{"formula": "SiO2/Si(001) stack", "case": "O atom (bonded to 2 Si at 1.64 Å with an angle of 154°; 3.8 Å from the defect's centre; 0.3 Å into the Si from the interface) at a Si dangling bond (backed by three Si, a model of the Pb1 centre) with added S (charge -1; at the interface) in a stack", "xc": "r2SCAN ΔSCF on HSE06 geometries", "remark": "atoms' shifts narrowly missed their lab check; one small model of the interface", "ΔBE (O 1s, same atom, with defect minus without) [eV]": -0.51}
{"formula": "amorphous Al2O3/amorphous In3GaZn2O8 heterostructure", "case": "O atom (bonded to 3 Al at 1.78 to 1.94 Å; 2.2 Å from the defect's centre; 5.3 Å into the amorphous Al2O3 from the other interface) at an O vacancy (charge +2; 5.2 Å into the amorphous Al2O3 from the interface) in a stack", "xc": "PBEsol ΔSCF on HSE06 geometries", "remark": "atoms' shifts narrowly missed their lab check; one small model of the interface; includes a wider rearrangement of the stack", "ΔBE (O 1s, same atom, with defect minus without) [eV]": 1.01, "initial-state term of ΔEB(O 1s) relative to the same atom in the defect-free model [eV]": 1.09, "final-state relaxation contribution to the O 1s BE shift vs. the same atom with no defect [eV]": -0.08}
{"formula": "amorphous multicomponent oxide with In, Ga and Zn cations in a mole ratio of 5:1:3", "case": "hydroxyl's O at interstitial H (charge +1)", "xc": "r2SCAN ΔSCF", "remark": "a learned potential made the glass; without the cell's charged background, about 0.2 eV higher per unit of positive charge; some sites aren't minima in HSE06; some sites include a lasting rearrangement of the glass", "O 1s BE shift vs. the defect-free film's O mean (average of 25 sites) [eV]": 1.41, "O 1s chemical shift with respect to the average O 1s binding energy in the defect-free film, lowest of 25 sites [eV]": 0.69, "highest of 25 site-resolved oxygen 1s binding-energy shifts, with the oxygen mean in the defect-free film taken as zero [eV]": 2.03, "relative O 1s binding energy (O mean in the defect-free film set to zero), mean across the 8 sites with 2 In + 1 Zn coordination [eV]": 1.38, "mean O 1s core-level binding-energy shift over the 7 sites bonded to 3 In (relative to the O mean in the defect-free film) [eV]": 1.32}
{"formula": "amorphous HfO2/amorphous In2O3 heterostructure", "case": "O atom (bonded to 1 N at 1.38 Å, 1 Hf at 2.16 Å and 1 In at 2.32 Å; bonded to the added N; 0.9 Å into the amorphous In2O3 from the interface) at an O vacancy with added N (charge +4; spin moment 1 μB; 0.3 Å into the amorphous In2O3 from the interface) in a stack", "xc": "HSE06 ΔSCF", "remark": "atoms' shifts narrowly missed their lab check; one small model of the interface; the mean of any spin-split line; includes a wider rearrangement of the stack; atoms move off their sites", "ΔBE (O 1s, same atom, with defect minus without) [eV]": 3.40}